NbC (Fm-3m), O at a vacancy trap on the C sublattice, nearest neighbors of O: 6 Nb / r2SCAN (remark: not checked against measurements) / binding energy E_b between the vacancy and the O interstitial (zero-point vibrations omitted, positive if binding is favourable) 4.55 eV / E_b of interstitial O to the vacancy (with ZPE, E_b > 0 for attraction) 4.55 eV